DFT results

We ran harmonic transition-state theory on RPBE//rev-vdW-DF2 on the dissociation of adsorbed MoO2Br2 into adsorbed MoOBr2 and O on NH-precovered Mo(321) (12.6 NH per nm²) (lateral cell area: 1.11 nm²) (remark: the barrier may be far too high, as the top wasn't joined to the reactant; no saddle, as the path falls straight to the products; may be too fast, as any rise to the separated fragments isn't counted) and found that its log10 of the reaction probability per collision from the gas (300 °C, if the layer doesn't block it) is 0.0.

We ran harmonic transition-state theory on RPBE//rev-vdW-DF2 on the reaction (CH3)2NNH2* → N(CH3)2* + NH2* on Rh(111) precovered with 2.5 Me-amd per nm² (1.57 nm² cell, Me-amd: N,N'-dimethylacetamidinate) (remark: any barrier to entering the layer is left out; may be too fast, as any rise to the separated fragments isn't counted) and found that its log10 of the reaction probability per collision from the gas (300 °C, if the layer doesn't block it) is -18.2.

We ran harmonic transition-state theory on optB88-vdW//rev-vdW-DF2 on the SiH3CH3* → SiH2CH3* + H* step on Si-terminated CoSi2(111) at a PF3 precoverage of 1.8 nm⁻² (lateral cell area: 1.12 nm²) (remark: the same calculation in rev-vdW-DF2 missed its lab check on clean surfaces' barriers; any barrier to entering the layer is left out) and found that its log10 of the reaction probability per collision from the gas (300 °C, if the layer doesn't block it) is -4.3.

When the reaction Ru(C6H6)(chd)* → Ru(chd)* + C6H6* on Ru(10-15) precovered with 1.2 chd per nm² (1.69 nm² cell, chd: 1,3-cyclohexadiene) is calculated with harmonic transition-state theory on r²SCAN+rVV10//rev-vdW-DF2 (remark: the same calculation in rev-vdW-DF2 missed its lab check on clean surfaces' barriers; DFT didn't follow the whole path; may be too fast, as any rise to the separated fragments isn't counted), the log10 of the reaction probability per collision from the gas (300 °C, if the layer doesn't block it) is 0.0.